Simulation summary

crystal; symmetry; case; theory; remark; result
α-cristobalite SiO₂(101) surface with a single-silanol density of 4.9 nm⁻²; -; "reaction O-Hf(C5H5)(NMe2)2* + H2O2 → O-Hf(C5H5)(NMe2)(OOH)* + HNMe2 (co-reactant's ligand exchange; following O-H* + HfCp(NMe2)3 → O-Hf(C5H5)(NMe2)2* + HNMe2; the grafted Hf is bonded to one O of the surface), A = 1.63 nm² per surface cell"; transition-state theory on RPBE//r2SCAN+rVV10; "r2SCAN+rVV10 missed its lab check on barriers; a barrierless path may exist"; "base-10 logarithm of the per-site rate (s⁻¹, per free site) of barrier crossing from the gas at 1 Torr and 100 °C -6.3; base-10 logarithm of the per-site rate (s⁻¹, per free site) of barrier crossing from the gas at 1 Torr and 200 °C -4.9; base-10 logarithm of the per-site rate (s⁻¹, per free site) of barrier crossing from the gas at 1 Torr and 300 °C -4.0; base-10 logarithm of the per-site rate (s⁻¹, per free site) of barrier crossing from the gas at 1 Torr and 400 °C -3.4; log10(k/s⁻¹) from the adsorbed state at 100 °C 3.4; log10(k/s⁻¹) from the adsorbed state at 200 °C 5.2"
amorphous In-Ga-Zn oxide (In:Ga:Zn = 2:1:2); -; O atom (bonded to 2 In and 2 Zn at 1.97 to 2.15 Å), defect-free, quenched sample 3; LAK on r2SCAN geometries; "such values missed their lab check; a learned potential made the glass"; electric quadrupole coupling constant C_Q of the O-17 nucleus -1.54 MHz
a-SiC:H (42 at.% H, Si₄₀C₄₄H₆₀); -; reaction Si-C + NH3 → Si-NH2 + H-C of one molecule with one Si-C bond, at one 1.91 Å bond picked for a low transition state and for a low product, with the attacked Si bonded to 1 H and 3 C, and the leaving C to 1 H and 3 Si at angles of 101°, 103° and 131° to the bond; r2SCAN on r2SCAN+rVV10 geometries; "the same calculation in r2SCAN+rVV10 missed its lab check on reaction energies; the glass is a bond-switching model"; ΔrE relative to the infinitely separated molecule and glass, negative if exoergic -0.91 eV
Zn+Mo co-substituted rocksalt AlN (cation-site fractions: 6.25% Zn, 2.08% Mo); -; stress-free, Al₄₄Zn₃MoN₄₈ SQS supercell, one configuration; HSE06 on r2SCAN+rVV10 geometries; this method missed its lab check; calculated VBM–CBM gap (counting any defect levels) 1.67 eV
h-BN; P63/mmc; Ta on B's site; HSE06; "spin-orbit coupling matters here, and is left out; less sure for a partly filled d or f shell; the host's gap may be too narrow"; "trap level Et − Ev (-/2-) 5.17 eV; trap depth Ec − Et (-/2-) 0.34 eV"
a Si dangling bond (backed by two Si and one O) near the interface of HfSiO4 on Si(001); -; 0.6 Å into the Si from interface 2, the lower (001) face of Si against HfSiO4, total charge 0, reaction: Si• + HF → Si-F + H; HISS; "one path at one site in one model; the released atom ends up bonded, not free; an end point may not be fully relaxed; the path dips below its start; not checked against measurements"; formation energy of the initial state from the neutral dangling bond and gas-phase HF -0.17 eV
initially clean Ru(0001) after adsorption of 11.9 N atoms per nm²; -; surface area of 0.76 nm² per cell; r2SCAN+rVV10; "a rebuilt layer, which a real surface needn't reach; this method missed its lab check on level shifts"; "WF 5.80 eV; ΔΦ relative to the unmodified surface 0.73 eV"
SiF₃N(CH₃)₂* → SiF₂N(CH₃)₂* + F* on the Si-terminated NbSi₂(101̄2) surface; -; -; r2SCAN+rVV10//rev-vdW-DF2; "the same calculation in rev-vdW-DF2 missed its lab check; the saddle has no imaginary mode on a rigid slab; the surface itself rearranges; DFT didn't follow the whole path"; "reaction barrier measured from the adsorbed reactant 0.63 eV; Ea,app (from the gas-phase reactant) 0.01 eV"
non-crystalline In–Ga–Zn oxide with [In]:[Ga]:[Zn] = 3:1:2; -; "In atom (neighbours O at 2.06, 2.10, 2.11, 2.12 and 2.29 Å; nearest metal Ga at 3.06 Å; 2.41 Å from the defect) at an O vacancy (charge +2; the missing O was bonded to 3 In and 1 Zn; nearest metals In at 2.4 Å, In at 2.5 Å, In at 2.6 Å, Zn at 2.8 Å and In at 3.5 Å)"; HSE06 on r2SCAN geometries; "such values missed their lab check, which had only other elements; a learned potential made the glass"; "C_Q (e²qQ/h) of ¹¹⁵In 329 MHz; electric field gradient asymmetry parameter 0.56"
gas-phase dissociative ionization e⁻ + SiMe(SH) → Si(SH) + CH3⁺ + 2 e⁻; -; -; r2SCAN-D4//ωB97X-D3(BJ); not checked against measurements; Eth (thermochemical, 0 K) 12.97 eV
cyclo[CH(O)CH₂CH₂CHCHCH₂CH₂CH]* + O* → cyclo[CCH(O)CH₂CH₂CHCHCH₂CH₂]* + OH* on Ir(111); -; -; RPBE//rev-vdW-DF2; -; ΔE‡ from the separately adsorbed reactants 0.96 eV
Si adatom on Si-terminated W5Si3-type W5Si3(101); -; lowest-energy displacement pattern found for the top atoms in the termination's own unit cell; PBEsol; "the same calculation in r2SCAN missed its lab check on pure metals' adatoms; a lower path may exist; a lower form of the defect may exist"; "migration energy Em for motion across [1̄1̄1] 1.27 eV; E_f + Em, diffusion ⊥ [1̄1̄1], stoichiometric, 300 °C 1.56 eV"
Cl at the Σ9 (114)[1-10] symmetric tilt grain boundary in fcc Rh; -; one solute atom per 1.23 nm²; RPBE; the same calculation in r2SCAN missed its lab check; segregation energy at the most stable site, relative to a substitutional site in bulk Rh (negative = favorable segregation) -0.87 eV
reaction of [Zn(H₂O)₆]²⁺ with CH₂N₅⁻ in water to give [Zn(CH₂N₅)(H₂O)₅]⁺ and H₂O; -; ligand, in any protonation state: 5-aminotetrazolate; PBE0-D3(BJ)/SMD//B3LYP-D4 with no outer waters; "the same calculation in ωB97M-V/SMD missed its lab check; the method's mean absolute error on like measurements is 8.8 log units"; log K for binding at 25 °C 5.8
cubic GaP; -; point defect N_P, defect charge of 0; r²SCAN; such values missed their lab check, which had only other elements; "initial-state EB(defective) − EB(pristine) for Ga 2p, averaged over 4 atoms 2.1 Å from the defect center 0.43 eV; initial-state EB(defective) − EB(pristine) for P 2p, averaged over 11 atoms 3.8 Å from the defect center 0.00 eV; initial-state EB(defective) − EB(pristine) for Ga 2p, averaged over 4 atoms 4.5 Å from the defect center -0.08 eV; P 2p binding energy shift relative to defect-free bulk in the initial-state approximation (single atom 5.4 Å from the defect centre) -0.04 eV"
Al₀.₇₅Sc₀.₂₅N:In (8.33 cat%), layered hexagonal structure with the layers fixed flat; -; stress-free, Al₃₂Sc₁₂In₄N₄₈ SQS supercell, one configuration; r²SCAN; not checked against measurements; "a-axis lattice parameter 3.435 Å; unit-cell parameter c 4.330 Å"
isolated neutral K–Kr diatomic system; -; lowest state found, referenced to the free atoms; scalar-relativistic Hartree-Fock; not checked against measurements; "interaction energy at a separation of 0.25 Å 7560.0 eV; interaction energy at a separation of 0.3 Å 4937.0 eV; interaction energy at a separation of 0.35 Å 3420.6 eV; interaction energy at a separation of 0.4 Å 2472.3 eV; interaction energy at a separation of 0.45 Å 1771.6 eV; interaction energy at a separation of 0.5 Å 1285.5 eV"
amorphous-phase InGaZnO₄; -; O atom (neighbours Ga at 1.80 Å (which has 4 O), Zn at 1.91 Å (4 O), In at 2.18 Å (5 O)), pristine, quenched model 1, 1 eV broadening, energies calibrated against the measured ZnO peak; r2SCAN with a full core hole; "not checked against measurements; a learned potential made the glass"; "O K-edge absorption cross section at the 1st of 3 peaks 0.99 Mb; σ_peak (O K-edge, 2nd of 3 peaks) 0.83 Mb; photoabsorption cross-section σ at the 3rd of 3 O K-edge peaks 0.40 Mb"
CH₃C(O)NC* dissociation to CH₂C(O)NC* + H* at the (111) surface of nickel; -; -; harmonic transition-state theory on optB88-vdW//rev-vdW-DF2; the same calculation in rev-vdW-DF2 missed its lab check on barriers; "log10 of the forward rate constant in s⁻¹ at 200 °C -2.0; log10 of the forward rate constant in s⁻¹ at 300 °C 0.4; log10 of the forward rate constant in s⁻¹ at 400 °C 2.1; log10(k_rev/s⁻¹) at 300 °C, per site at unit coverages 7.5"
P in place of one Si atom 0.5 Å below the Si/Ti-terminated C54-TiSi2(131) surface; -; axes a < b < c; BEEF-vdW on rescaled rev-vdW-DF2 geometries; the same calculation in rev-vdW-DF2 missed its lab check on pure metals; "substitution energy of P for Si (P referenced to gas-phase PH₃ minus 3/2 H₂, Si to solid Si) -0.73 eV; ΔE_seg (this site minus the equivalent site at 4.6 Å depth) -0.17 eV"
rupture of the Ti–O linkage of Ti(OH)₃–OSi(OH)₃ (a molecular model of titanium silicate) on reaction with HF in water; -; microsolvated by 3 extra waters, 1 mol/L etchant, metal binds the entering ligand first; r2SCAN-D4/SMD//B3LYP-D4; "this method missed its lab check; the change with temperature is unreliable; the metal has fewer neighbors than in many solids, so may react far more easily than its film; the metal may hold too few waters; ωB97M-V's barriers on metals are below measured ones; forms with a further bridge, which can be much lower, were left out"; log10 of the Eyring rate constant per bond (s⁻¹) at 80 °C and 1 M etchant 7.7
W (110), bare; -; "reaction MoCl5 → MoCl4* + Cl* at a full inhibitor layer of bis(dimethylamino)dimethylsilane (bound by SiMe2(NMe2)2 → SiC4H12N* + C2H6N*; 1.3 per nm²), less one molecule per cell,, A = 1.48 nm² per cell"; r2SCAN+rVV10; -; "net Bader charge of the reacting Mo atom at the TS 1.02 e; net Bader charge of the reacting Cl atom at the TS -0.62 e"
amorphous Al2O3 with 7.2 F per nm²; -; reaction Al* + 3 F* + 2 SiH4(g) → Al vacancy + AlH2F(g) + 2 SiH3F(g) at a top Al atom (originally bonded to 2 O and 2 F), 1.11 nm² cell; HSE06-D3(BJ)//r2SCAN+rVV10; "r2SCAN+rVV10 missed its lab check on which materials etch; one patch of a glass that a learned potential made; the surface is metastable, as it has a lower form"; overall ΔE per removed atom 4.33 eV
gas-phase electron-impact dissociative ionization e + ReO₂(NH₂) → ReO(NH₂)⁺ + O + 2e; -; -; CCSD(T)//ωB97X-D3(BJ); "not checked against measurements; some of this molecule's thresholds have a large triples correction"; Eth (thermochemical, 0 K) 15.22 eV